Calculated properties

Q: What does vdW-DF3-opt1 give for AgAuLiPO4 (I-4) (remark: doubtful: the cell and its end members may not have kept one structure)?
A: The formation energy referenced to the I-4 phases of Ag2LiPO4 and Au2LiPO4 is 2.705 meV per atom.